crystal; symmetry; theory; ΔEf [eV/atom]
FeRhSn; F-43m; r²SCAN; -0.15
Ru3Ge; C2/m; LDA; -0.03
Sc2NiGe6; C2/m; r²SCAN; -0.48
Cd5Al4S11; C2; r2SCAN+rVV10; -1.02